First-principles data

Compound; Space group; System; Theory; Remark; Surface energy [J/m²]
tetragonal SrCa2Au3; P4/mmm; (101) face, film thickness 10.3 Å; MACE-MPA-0 (machine-learned potential); -; 0.64
Ru2CoAl2; I4/mmm; (001) surface, 21.1 Å film; HISS; doubtful: it includes the strain energy of another functional's geometry; 1.31
Hf2IrSi2; Immm; (100) surface, 3.8 Å film; r2SCAN meta-GGA; -; 2.57
monoclinic BaCuCrTe3; P2_1/m; (010) face, film thickness 8.4 Å; MACE-MPA-0 (machine-learned potential); -; 0.37
orthorhombic tin(II) sulfide; P2_12_12_1; (001) face, film thickness 8.3 Å; SevenNet-0 (machine-learned potential); -; 0.15
hexagonal CaCuAs; P-6m2; (11-20) face, film thickness 10.2 Å; SevenNet-0 (machine-learned potential); -; 0.82
trigonal Mo2Zn; P-3m1; (10-10) face, film thickness 15.3 Å; DFT-LDA; doubtful: it includes the strain energy of another functional's geometry; 3.42
monoclinic Hf2NiGe2; C2/m; (010) face, film thickness 7.8 Å; DFT (PBEsol); -; 2.27
tetragonal Sc2HfP2; P4/mbm; (100) face, film thickness 13.8 Å; HSE06 hybrid DFT; doubtful: it includes the strain energy of another functional's geometry; 1.94
orthorhombic calcium thiosilicate; Fddd; (001) face, film thickness 11.2 Å; PBEsol+D3(BJ)-ATM; -; 0.63
monoclinic V10Mo; C2/m; (001) face, film thickness 11.2 Å; MACE-MPA-0 (machine-learned potential); -; 3.04
monoclinic Nb2Al3; C2/m; (100) face, film thickness 10.4 Å; MS1; doubtful: it includes the strain energy of another functional's geometry; 1.88
tetragonal ZrTi2In5; I4/mmm; (100) face, film thickness 6.4 Å; r2SCAN meta-GGA; -; 1.27
orthorhombic Sr3Zn2Sn2; Immm; (100) face, film thickness 11.4 Å; HSE06 hybrid DFT; doubtful: it includes the strain energy of another functional's geometry; 0.83
V3Zn2N; P4132; (001) surface, 9.7 Å film; PET-OMAD-S (machine-learned potential); -; 2.75
hexagonal Ti2ZnN; P6_3/mmc; (10-10) face, film thickness 12.9 Å; r2SCAN+D3(BJ)-ATM; doubtful: it includes the strain energy of another functional's geometry; 2.59